At the MACE-MPA-0 (machine-learned potential) level, the (110) surface of Ta3Ru4Al (P4/mmm) (8.6 Å film) shows an E_surf of 2.1 J m⁻².